Simulation summary

HSE06 on r2SCAN geometries predicts that Al interstitial at the C-core 90° basal Shockley partial dislocation in silicon carbide (P6₃mc) (4H polytype, Burgers vector 1/3⟨1-100⟩, line along ⟨11-20⟩, glide plane (0001), core structure: glide set, with the double-period reconstruction, one defect per 12.3 Å of line) (remark: not checked against measurements) has an equilibrium charge state q at the dislocation core for E_F = E_VBM + E_g/2 of 1 e, a most stable charge state in the bulk with the Fermi level at mid-gap of 3 e, a Fermi level above the bulk VBM at which the defect at the core changes between charge states +3 and +1 of 0.72 eV, a Fermi level above the bulk VBM at which the defect at the core changes between charge states +1 and -1 of 1.75 eV and an ε(+3/+1) − E_VBM in the bulk of 2.18 eV. DFT (LDA) gives a parallel-aligned MgI₂ homobilayer with AbC/AbC registry (sites lettered from the bottom, anions in capitals) (remark: not checked against measurements) an absolute VBM position (referenced to the vacuum above) of -6.440 eV and a CBM vs. vacuum (top surface) of -2.983 eV. DFT (LDA) predicts that perovskite BaTiO₃ with 2 N substituting for O and 1 O vacancy per 8 formula units (lowest arrangement found, stress-free, space group P1, pseudocubic axes a ≤ b ≤ c) (remark: not checked against measurements; includes local shifts around the defects) has a mean Ti polar displacement ⟨u_a⟩ of 0.004 Å, a mean polar off-centring of titanium along the b axis of 0.078 Å and an average polar displacement of Ti along c of 0.074 Å. DFT-HSE06 gives an adatom of Pt on free-standing monolayer GaSe (remark: the same atoms are lower as another defect; not checked against measurements) a binding energy of the free neutral atom to the sheet (positive if bound) of 3.22 eV. HSE06 on r2SCAN geometries gives a Zn atom (bonded to 4 O at 1.92 to 2.19 Å) in amorphous In-Zn-O with In:Zn = 5:1 (defect-free, quenched sample 4) (remark: such values missed their lab check; a learned potential made the glass) a QCC C_Q for Zn-67 of 40.1 MHz. r2SCAN on HSE06 geometries predicts that the Na-Ge pair (Naᵢ–Ge_Si) in α-quartz silica (charge 0, spin 1/2, about C1 symmetry, nucleus: O with 1 Si at 1.60 Å, 1 Ge at 1.91 Å and 1 Na at 2.41 Å, 1.91 Å from the atom with the most spin) (remark: this charge is never the stable one) has an electric quadrupole interaction constant eQV_zz/h of O-17 of 4.05 MHz and a Voronoi atomic spin population ρ of 0.177 electrons. PBE0-D3(BJ)/SMD//B3LYP-D4 with no outer waters gives the aqueous conversion of [Sn(C10H12N2O8)(H2O)2] (square antiprismatic, singlet, ligand bound by 2 amine N and 4 carboxyl O) to [Sn(C10H12N2O8)(H2O)] (pentagonal bipyramidal, singlet, ligand bound by 2 amine N and 4 carboxyl O) (balanced by liquid water; ligand, in any protonation state: ethylenediaminetetraacetate) (remark: not checked against measurements) a standard Gibbs free energy change at 25 °C of -27.4 kJ mol⁻¹. optB88-vdW//rev-vdW-DF2 predicts that the reaction MoCp(CO)2(NO)(g) + 4 H2(g) → Mo(s) + HCN(g) + 3 CO(g) + 3 CH4(g) (remark: this method missed its lab check, putting depositions too far uphill) has a reaction energy from total electronic energies of -0.43 eV, a thermodynamic driving force as ΔG of reaction at 200 °C, each gas at 1 bar of -1.88 eV, a thermodynamic driving force as ΔG of reaction at 300 °C, each gas at 1 bar of -2.25 eV and a thermodynamic driving force as ΔG of reaction at 400 °C, each gas at 1 bar of -2.61 eV. LDA on r2SCAN+rVV10 geometries predicts that a free-standing (011) film of 5 cation layers cut from polar orthorhombic (Pmn21) HfO2 (indexed on a 3.4 × 5.1 × 3.8 Å cell, at -1.5% biaxial strain, bare, faces named by its polarization as cut) (remark: not checked against measurements; the film left that phase as it relaxed, and what it became depends on the search) has a slab excess energy over the equally strained bulk, divided by the combined area of both faces of 1.122 J/m², a total energy minus that of the strain-free bulk P21/c structure of 394.4 meV per cation and a ΔE_vac (P+ surface minus P− surface) of 0.00 eV. r2SCAN on HSE06 geometries predicts that the Mn-Li pair (Mn_Ga–Li_Ga) in gallium nitride (charge -2, spin 2, about Cs symmetry, nucleus: Mn with 4 N at 1.85 to 2.04 Å, part of the defect and with the most spin) (remark: not checked against measurements) has an e²Qq/h (⁵⁵Mn) of -13.0 MHz. TASK on r2SCAN geometries predicts that silicon-doped Zn₂SnO₄ (P₄₁₂₂) with Si substituting on 6.25% of Sn sites (7.7×10²⁰ cm⁻³) (periodic array of neutral dopants, at the undoped r2SCAN lattice, no spin-orbit coupling) (remark: not checked against measurements) has a M_rms·V_cell for dopant scattering of electrons (q = 0.63 Å⁻¹, states 1.11 eV from E_c) of 48 eV Å³. r2SCAN with a full core hole gives an O atom (neighbours Zn at 1.93 Å (which has 4 O), Zn at 1.95 Å (4 O), In at 2.10 Å (5 O), Zn at 2.31 Å (4 O)) in low-density a-InGaZnO₄ (ρ = 5.24 g/cm³) (defect-free, quenched sample 8, 1 eV broadening, energy scale calibrated to ZnO's measured peak) (remark: such values missed their lab check; a learned potential made the glass) an onset energy of the oxygen K-edge NEXAFS spectrum at the 0.25 Mb level of 531.79 eV, an O K-edge XAS centroid (528–548 eV) of 538.39 eV, an oxygen K-edge absorption peak energy (1st of 4 peaks) of 534.1 eV, an energy of the 2nd of 4 maxima in the oxygen K-edge X-ray absorption spectrum of 536.9 eV, an energy of the 3rd of 4 peaks in the O K-edge XAS spectrum of 539.7 eV and an O K-edge XAS peak position (4th of 4 peaks) of 542.7 eV. DFT-r2SCAN predicts that an O atom (bonded to 2 Ga and 2 Zn at 1.81 to 2.20 Å) in amorphous oxide with a metal composition of In:Ga:Zn = 2:1:3 (defect-free, quenched sample 4) (remark: such values missed their lab check; a learned potential made the glass) has a ¹⁷O quadrupolar coupling constant C_Q of 3.72 MHz and an EFG tensor asymmetry of 0.58. r2SCAN on HSE06 geometries predicts that Zn on Ga's site next to Zr on Ga's site in beta-Ga2O3 (C2/m) (charge +1, spin 1/2, on the Ga site with 4 O at a mean 1.84 Å and the Ga site with 6 O at a mean 2.00 Å, about C1 symmetry, nucleus: Ga with 6 O at 1.92 to 2.06 Å, 2.02 Å from the atom with the most spin) has a Voronoi atomic spin population ρ of -0.005 electrons. TASK on r2SCAN+rVV10 geometries predicts that N_S-doped HfS₂ (P-3m1) at 2.08% site fraction, 6.2×10²⁰ N/cm³ (bulk layered crystal, periodic array of neutral dopants, at the undoped r2SCAN+rVV10 lattice, no spin-orbit coupling) (remark: not checked against measurements) has a Fermi-surface band velocity as a fraction of the undoped band's, corrected for folding by the dopant superlattice of 0.93, a retained spectral weight (unfolded band, Fermi surface) of 93 %, a relative N weight in the band's Fermi-surface states of 0.6 % and a replaced-atom character of the undoped band at the Fermi surface of 2.0 %. PBE0-D3(BJ)/SMD//B3LYP-D4 gives H₃O⁺-assisted cleavage of the In–O bond by HF in water for the In(OH)F(H₂O)-OIn(OH)₂(H₂O) cluster model of In₂O₃ (3 further explicit waters, etchant at 1 mol/L, its parts already together, a path on which the metal first binds the new group) (remark: this method missed its lab check; a structure keeps a stray imaginary mode; includes the metal's uptake of water; the metal may hold too few waters; forms with a further bridge, which can be much lower, were left out) a second-transition-state Gibbs free energy relative to the reactant asymptote, In-O forms and In-O breaks, 25 °C of -72.4 kJ mol⁻¹.